First-principles data

compound & symmetry & system & functional & substitution energy E$_{sub}$ [eV] \\
\hline
ilmenite-type ZnGeO$_{3}$ & R-3 & Mn atom occupying a Ge lattice site, 1 in 8 & r2SCAN meta-GGA & -0.68 \\